Calculated properties

formula & symmetry & method & remark & ΔE_mix vs. P4/mmm SrMo2Si2C and P4/mmm SrMo2Ge2C [meV/atom] \\
\hline
Sr2Mo4Si3GeC2 & I4mm, #107 & vdW-DF-cx & doubtful: it includes the strain energy of another functional's geometry & -0.871 \\
SrMo2SiGeC & P4mm, #99 & rev-vdW-DF2 & doubtful: it includes the strain energy of another functional's geometry & -5.509 \\